Calculated properties

1. SrPd2As2 (space group P4/mmm): DFT-r2SCAN shear modulus of elasticity 32 GPa, Young's modulus 85 GPa
2. V2SiO4 (space group Fd-3m): DFT-r2SCAN shear modulus of elasticity 105 GPa, Young's modulus 270 GPa
3. CsZnCoTe3 (space group C222_1): r2SCAN+rVV10 shear modulus of elasticity 5 GPa, Young's modulus 15 GPa
4. SiSF2 (space group Amm2): r2SCAN+rVV10 shear modulus of elasticity 13 GPa, Young's modulus 32 GPa